Task: estimate the rev-vdW-DF2 result for PbZrNAs (space group P3m1, No. 156) (pressurized to 1 GPa).
Answer: volume 22.0 Å³/atom